Task: estimate the r²SCAN+rVV10 result for a 2D sheet of zirconium monotelluride (space group P4/nmm) (1-layer).
Answer: cleavage energy 0.53 J/m2

Q: What does r²SCAN+D3(BJ) give for a 2D sheet of Nb2CSSe (space group P3m1) (layer count 2)?
A: The cleavage energy is 0.59 J/m2.